r2SCAN molecular dynamics predicts that a knocked-on oxygen atom in hafnium oxide (monoclinic baddeleyite structure, axes a < b < c, β = 99°, bonded to 4 Hf, 192-atom cell at 0 K, kicked about 3° off [001], 50° from pointing at a bonded neighbour, on a line that passes 0.2 Å from the O atom 2.6 Å ahead, one trajectory after a recoil of 20.6 eV) (remark: may be off, as a trajectory didn't conserve energy well) has an elapsed time t at peak PE of 99.7 fs, a displacement of the primary knock-on atom from its lattice site at maximum potential energy of 2.36 Å, a shortest Hf-Hf interatomic distance in the supercell during the trajectory of 2.87 Å, a d_min(Hf–O) reached in the cell of 1.70 Å and a shortest O-O interatomic distance in the supercell during the trajectory of 1.31 Å.
r2SCAN molecular dynamics gives a knocked-on aluminum atom in alumina (corundum structure, bonded to 6 O, 190-atom cell at 0 K, kicked along [0.05 0.95 -1 -0.04], 38° from pointing at a bonded neighbour, on a line that passes 0.8 Å from the O atom 4.3 Å ahead, one trajectory after a recoil of 17.2 eV) an elapsed time t at peak PE of 49.7 fs, a displacement of the primary knock-on atom from its lattice site at maximum potential energy of 2.27 Å, a shortest Al-Al interatomic distance in the supercell during the trajectory of 2.14 Å, a d_min(Al–O) reached in the cell of 1.42 Å and a shortest O-O interatomic distance in the supercell during the trajectory of 2.08 Å.
r2SCAN molecular dynamics gives a knocked-on sulfur atom in tungsten disulfide (2H polytype, bonded to 3 W, 150-atom cell at 0 K, at r2SCAN+rVV10's lattice, kicked about 3° off the line of one of its bonds, away from that neighbour, 98° from pointing at a bonded neighbour, 133° from the c axis, on a line that passes 0.3 Å from the S atom 4.8 Å ahead, one trajectory after a recoil of 9.95 eV) an elapsed time t at peak PE of 71.3 fs, a displacement of the primary knock-on atom from its lattice site at maximum potential energy of 2.85 Å, a shortest S-S interatomic distance in the supercell during the trajectory of 1.78 Å, a d_min(S–W) reached in the cell of 2.17 Å and a shortest W-W interatomic distance in the supercell during the trajectory of 2.96 Å.
r2SCAN molecular dynamics gives a recoiling O atom in MgO (Fm-3m) (bonded to 6 Mg, 184-atom cell at 0 K, kicked about 3° off [110], 44° from pointing at a bonded neighbour, on a line that passes 0.2 Å from the O atom 3.0 Å ahead, one trajectory after a recoil of 20.6 eV) an elapsed time t at peak PE of 54.8 fs, a displacement of the primary knock-on atom from its lattice site at maximum potential energy of 2.92 Å, a shortest Mg-Mg interatomic distance in the supercell during the trajectory of 2.41 Å, a d_min(Mg–O) reached in the cell of 1.54 Å and a shortest O-O interatomic distance in the supercell during the trajectory of 1.27 Å.
r2SCAN molecular dynamics predicts that a knocked-on nitrogen atom in silicon nitride (β-Si3N4 structure, off the threefold axes, bonded to 3 Si, 182-atom cell at 0 K, kicked about 3° off [-1010], 55° from pointing at a bonded neighbour, on a line that passes 0.5 Å from the N atom 4.1 Å ahead, one trajectory after a recoil of 17.2 eV) has an elapsed time t at peak PE of 67.3 fs, a displacement of the primary knock-on atom from its lattice site at maximum potential energy of 3.14 Å, a shortest N-N interatomic distance in the supercell during the trajectory of 1.32 Å, a d_min(N–Si) reached in the cell of 1.48 Å and a shortest Si-Si interatomic distance in the supercell during the trajectory of 2.65 Å.
r2SCAN molecular dynamics gives a knocked-on germanium atom in germanium (Fd-3m) (bonded to 4 Ge, 144-atom cell at 0 K, kicked along [0.69 1 -0.38], 54° from pointing at a bonded neighbour, on a line that passes 1.3 Å from the Ge atom 4.5 Å ahead, one trajectory after a recoil of 27.1 eV) an elapsed time t at peak PE of 190.1 fs, a displacement of the primary knock-on atom from its lattice site at maximum potential energy of 5.61 Å and a shortest Ge-Ge interatomic distance in the supercell during the trajectory of 1.87 Å.
r2SCAN molecular dynamics gives a knocked-on arsenic atom in gallium arsenide (F-43m) (bonded to 4 Ga, 144-atom cell at 0 K, kicked along [1 0.08 0.09], 55° from pointing at a bonded neighbour, on a line that passes 1.5 Å from the Ga atom 4.5 Å ahead, one trajectory after a recoil of 14.3 eV) an elapsed time t at peak PE of 166.3 fs, a displacement of the primary knock-on atom from its lattice site at maximum potential energy of 3.75 Å, a shortest As-As interatomic distance in the supercell during the trajectory of 2.14 Å, a d_min(As–Ga) reached in the cell of 2.05 Å and a shortest Ga-Ga interatomic distance in the supercell during the trajectory of 2.23 Å.
r2SCAN molecular dynamics gives a recoiling Si atom in Si (Fd-3m) (bonded to 4 Si, 144-atom cell at 0 K, kicked about 3° off [-2-1-1], 59° from pointing at a bonded neighbour, on a line that passes 0.8 Å from the Si atom 4.4 Å ahead, one trajectory after a recoil of 11.9 eV) an elapsed time t at peak PE of 106.5 fs, a displacement of the primary knock-on atom from its lattice site at maximum potential energy of 3.75 Å and a shortest Si-Si interatomic distance in the supercell during the trajectory of 2.08 Å.
r2SCAN molecular dynamics gives a knocked-on germanium atom in SiGe (F-43m) (bonded to 4 Si, 144-atom cell at 0 K, kicked about 3° off [111], 68° from pointing at a bonded neighbour, on a line that passes 2.1 Å from the Si atom 4.1 Å ahead, one trajectory after a recoil of 13.1 eV) an elapsed time t at peak PE of 248.7 fs, a displacement of the primary knock-on atom from its lattice site at maximum potential energy of 5.23 Å, a shortest Ge-Ge interatomic distance in the supercell during the trajectory of 2.40 Å, a d_min(Ge–Si) reached in the cell of 2.19 Å and a shortest Si-Si interatomic distance in the supercell during the trajectory of 2.39 Å.
r2SCAN molecular dynamics predicts that a knocked-on silicon atom in silicon carbide (P6_3mc) (4H polytype, on one of the polytype's inequivalent sites, bonded to 4 C, 192-atom cell at 0 K, kicked along [-0.2 -0.8 1 0.35], 54° from pointing at a bonded neighbour, on a line that passes 0.7 Å from the Si atom 4.3 Å ahead, one trajectory after a recoil of 67.5 eV) has an elapsed time t at peak PE of 63.4 fs, a displacement of the primary knock-on atom from its lattice site at maximum potential energy of 3.50 Å, a shortest C-C interatomic distance in the supercell during the trajectory of 1.27 Å, a d_min(C–Si) reached in the cell of 1.29 Å and a shortest Si-Si interatomic distance in the supercell during the trajectory of 1.41 Å.